r²SCAN, harmonic predicts that SrNiSi₃ (#107) (element: Ni) has a minimum optical phonon frequency at q = 0 (r2SCAN, imaginary given as negative) of 149 cm-1, a largest vibrational wavenumber at the Brillouin-zone centre (r2SCAN, LO shift omitted) of 352 cm-1, a DFT (r2SCAN) frequency of the lowest-lying period-doubling lattice mode (imaginary taken as negative) of 107 cm-1, a phonon ω_min (r2SCAN, negative if imaginary, else 0) of 0 cm-1, a highest r2SCAN phonon frequency of 352 cm-1 and a r2SCAN phonon frequency averaged over all modes of 220 cm-1.
r²SCAN, harmonic predicts that baddeleyite-type TiO₂ has a minimum optical phonon frequency at q = 0 (r2SCAN, imaginary given as negative) of 133 cm-1, a largest vibrational wavenumber at the Brillouin-zone centre (r2SCAN, LO shift omitted) of 795 cm-1, a DFT (r2SCAN) frequency of the lowest-lying period-doubling lattice mode (imaginary taken as negative) of 108 cm-1, a phonon ω_min (r2SCAN, negative if imaginary, else 0) of 0 cm-1, a highest r2SCAN phonon frequency of 848 cm-1 and a r2SCAN phonon frequency averaged over all modes of 417 cm-1. Experimentally, TiO2 (rutile, P42/mnm) has a highest zone-centre phonon of 826 cm⁻¹ (single crystal, B2g mode).
r²SCAN, harmonic gives Sr₂Be₅P₇ (#115) (element: Sr) a minimum optical phonon frequency at q = 0 (r2SCAN, imaginary given as negative) of 42 cm-1, a largest vibrational wavenumber at the Brillouin-zone centre (r2SCAN, LO shift omitted) of 582 cm-1, a DFT (r2SCAN) frequency of the lowest-lying period-doubling lattice mode (imaginary taken as negative) of -40 cm-1, a phonon ω_min (r2SCAN, negative if imaginary, else 0) of -40 cm-1 and a highest r2SCAN phonon frequency of 585 cm-1.
r²SCAN, harmonic gives BaSi2B2O8 (P-3) a minimum optical phonon frequency at q = 0 (r2SCAN, imaginary given as negative) of 68 cm-1, a largest vibrational wavenumber at the Brillouin-zone centre (r2SCAN, LO shift omitted) of 1298 cm-1, a DFT (r2SCAN) frequency of the lowest-lying period-doubling lattice mode (imaginary taken as negative) of 23 cm-1, a phonon ω_min (r2SCAN, negative if imaginary, else 0) of 0 cm-1, a highest r2SCAN phonon frequency of 1431 cm-1 and a r2SCAN phonon frequency averaged over all modes of 566 cm-1.
harmonic phonons (r²SCAN, with PBEsol's Born charges) predicts that Li₃Cu₂SbO₆ (#12) has a minimum optical phonon frequency at q = 0 (r2SCAN, imaginary given as negative) of 61 cm-1, a largest vibrational wavenumber at the Brillouin-zone centre (r2SCAN, LO shift omitted) of 666 cm-1, a DFT (r2SCAN) frequency of the lowest-lying period-doubling lattice mode (imaginary taken as negative) of -29 cm-1, a phonon ω_min (r2SCAN, negative if imaginary, else 0) of -29 cm-1 and a highest r2SCAN phonon frequency of 695 cm-1.
r²SCAN, harmonic gives Ta3AsTe3 (P63/m) (element: Te) a minimum optical phonon frequency at q = 0 (r2SCAN, imaginary given as negative) of 48 cm-1, a largest vibrational wavenumber at the Brillouin-zone centre (r2SCAN, LO shift omitted) of 238 cm-1, a DFT (r2SCAN) frequency of the lowest-lying period-doubling lattice mode (imaginary taken as negative) of 26 cm-1, a phonon ω_min (r2SCAN, negative if imaginary, else 0) of 0 cm-1, a highest r2SCAN phonon frequency of 258 cm-1 and a r2SCAN phonon frequency averaged over all modes of 140 cm-1.
r²SCAN, harmonic gives Y₂O₂Te (#139) a minimum optical phonon frequency at q = 0 (r2SCAN, imaginary given as negative) of 66 cm-1, a largest vibrational wavenumber at the Brillouin-zone centre (r2SCAN, LO shift omitted) of 516 cm-1, a DFT (r2SCAN) frequency of the lowest-lying period-doubling lattice mode (imaginary taken as negative) of -37 cm-1, a phonon ω_min (r2SCAN, negative if imaginary, else 0) of -37 cm-1 and a highest r2SCAN phonon frequency of 594 cm-1.
r²SCAN, harmonic gives La₃YI₂O₁₂Cl₂ (#18) (element: I) a minimum optical phonon frequency at q = 0 (r2SCAN, imaginary given as negative) of 42 cm-1, a largest vibrational wavenumber at the Brillouin-zone centre (r2SCAN, LO shift omitted) of 755 cm-1, a DFT (r2SCAN) frequency of the lowest-lying period-doubling lattice mode (imaginary taken as negative) of 25 cm-1, a phonon ω_min (r2SCAN, negative if imaginary, else 0) of 0 cm-1, a highest r2SCAN phonon frequency of 783 cm-1 and a r2SCAN phonon frequency averaged over all modes of 331 cm-1.
r²SCAN, harmonic gives YMgPt₂ (#225) a minimum optical phonon frequency at q = 0 (r2SCAN, imaginary given as negative) of 66 cm-1, a largest vibrational wavenumber at the Brillouin-zone centre (r2SCAN, LO shift omitted) of 240 cm-1, a DFT (r2SCAN) frequency of the lowest-lying period-doubling lattice mode (imaginary taken as negative) of 26 cm-1, a phonon ω_min (r2SCAN, negative if imaginary, else 0) of -15 cm-1 and a highest r2SCAN phonon frequency of 261 cm-1.
r²SCAN, harmonic predicts that Li₃AuN₄ (#164) has a minimum optical phonon frequency at q = 0 (r2SCAN, imaginary given as negative) of 51 cm-1, a largest vibrational wavenumber at the Brillouin-zone centre (r2SCAN, LO shift omitted) of 1974 cm-1, a DFT (r2SCAN) frequency of the lowest-lying period-doubling lattice mode (imaginary taken as negative) of 22 cm-1, a phonon ω_min (r2SCAN, negative if imaginary, else 0) of 0 cm-1, a highest r2SCAN phonon frequency of 1974 cm-1 and a r2SCAN phonon frequency averaged over all modes of 413 cm-1.
r²SCAN, harmonic predicts that AgScS2 (R-3m) has a minimum optical phonon frequency at q = 0 (r2SCAN, imaginary given as negative) of 41 cm-1, a largest vibrational wavenumber at the Brillouin-zone centre (r2SCAN, LO shift omitted) of 304 cm-1, a DFT (r2SCAN) frequency of the lowest-lying period-doubling lattice mode (imaginary taken as negative) of 9 cm-1, a phonon ω_min (r2SCAN, negative if imaginary, else 0) of 0 cm-1, a highest r2SCAN phonon frequency of 361 cm-1 and a r2SCAN phonon frequency averaged over all modes of 168 cm-1.
r²SCAN, harmonic gives RbCdP (#194) a minimum optical phonon frequency at q = 0 (r2SCAN, imaginary given as negative) of 46 cm-1, a largest vibrational wavenumber at the Brillouin-zone centre (r2SCAN, LO shift omitted) of 267 cm-1, a DFT (r2SCAN) frequency of the lowest-lying period-doubling lattice mode (imaginary taken as negative) of 28 cm-1, a phonon ω_min (r2SCAN, negative if imaginary, else 0) of 0 cm-1, a largest phonon wavenumber at the r2SCAN level of 323 cm-1 and a r2SCAN phonon frequency averaged over all modes of 129 cm-1.
r²SCAN, harmonic predicts that YCd₂In (#123) has a minimum optical phonon frequency at q = 0 (r2SCAN, imaginary given as negative) of 80 cm-1, a largest vibrational wavenumber at the Brillouin-zone centre (r2SCAN, LO shift omitted) of 164 cm-1, a DFT (r2SCAN) frequency of the lowest-lying period-doubling lattice mode (imaginary taken as negative) of 29 cm-1, a phonon ω_min (r2SCAN, negative if imaginary, else 0) of 0 cm-1, a highest r2SCAN phonon frequency of 165 cm-1 and a r2SCAN phonon frequency averaged over all modes of 96 cm-1.
r²SCAN+rVV10, harmonic gives PdBr2 (Pnnm) a minimum optical phonon frequency at q = 0 (r2SCAN, imaginary given as negative) of 29 cm-1, a largest vibrational wavenumber at the Brillouin-zone centre (r2SCAN, LO shift omitted) of 255 cm-1, a DFT (r2SCAN) frequency of the lowest-lying period-doubling lattice mode (imaginary taken as negative) of 11 cm-1, a phonon ω_min (r2SCAN, negative if imaginary, else 0) of 0 cm-1, a highest r2SCAN phonon frequency of 266 cm-1 and a r2SCAN phonon frequency averaged over all modes of 135 cm-1.
r²SCAN, harmonic predicts that YRh2Zn3 (Cmmm) (element: Y) has a minimum optical phonon frequency at q = 0 (r2SCAN, imaginary given as negative) of -24 cm-1, a largest vibrational wavenumber at the Brillouin-zone centre (r2SCAN, LO shift omitted) of 287 cm-1, a DFT (r2SCAN) frequency of the lowest-lying period-doubling lattice mode (imaginary taken as negative) of -44 cm-1, a phonon ω_min (r2SCAN, negative if imaginary, else 0) of -44 cm-1 and a highest r2SCAN phonon frequency of 311 cm-1.
r²SCAN, harmonic predicts that KAu₃S₂ (#164) (element: K) has a minimum optical phonon frequency at q = 0 (r2SCAN, imaginary given as negative) of 43 cm-1, a largest vibrational wavenumber at the Brillouin-zone centre (r2SCAN, LO shift omitted) of 338 cm-1, a DFT (r2SCAN) frequency of the lowest-lying period-doubling lattice mode (imaginary taken as negative) of 13 cm-1, a phonon ω_min (r2SCAN, negative if imaginary, else 0) of 0 cm-1, a highest r2SCAN phonon frequency of 340 cm-1 and a r2SCAN phonon frequency averaged over all modes of 133 cm-1.
r²SCAN, harmonic gives CaCl₂ (#141) a minimum optical phonon frequency at q = 0 (r2SCAN, imaginary given as negative) of 54 cm-1, a largest vibrational wavenumber at the Brillouin-zone centre (r2SCAN, LO shift omitted) of 254 cm-1, a DFT (r2SCAN) frequency of the lowest-lying period-doubling lattice mode (imaginary taken as negative) of 26 cm-1, a phonon ω_min (r2SCAN, negative if imaginary, else 0) of 0 cm-1, a highest r2SCAN phonon frequency of 322 cm-1 and a r2SCAN phonon frequency averaged over all modes of 155 cm-1.
r²SCAN+rVV10, harmonic predicts that K₆HgTeSe₃ (#186) (element: K) has a minimum optical phonon frequency at q = 0 (r2SCAN, imaginary given as negative) of 40 cm-1, a largest vibrational wavenumber at the Brillouin-zone centre (r2SCAN, LO shift omitted) of 166 cm-1, a DFT (r2SCAN) frequency of the lowest-lying period-doubling lattice mode (imaginary taken as negative) of 23 cm-1, a phonon ω_min (r2SCAN, negative if imaginary, else 0) of 0 cm-1, a highest r2SCAN phonon frequency of 185 cm-1 and a r2SCAN phonon frequency averaged over all modes of 101 cm-1.
r²SCAN, harmonic predicts that Tl4(OH)Cl3 (P1) has a minimum optical phonon frequency at q = 0 (r2SCAN, imaginary given as negative) of 13 cm-1, a largest vibrational wavenumber at the Brillouin-zone centre (r2SCAN, LO shift omitted) of 3768 cm-1, a DFT (r2SCAN) frequency of the lowest-lying period-doubling lattice mode (imaginary taken as negative) of 4 cm-1, a phonon ω_min (r2SCAN, negative if imaginary, else 0) of 0 cm-1, a highest r2SCAN phonon frequency of 3769 cm-1 and a r2SCAN phonon frequency averaged over all modes of 259 cm-1.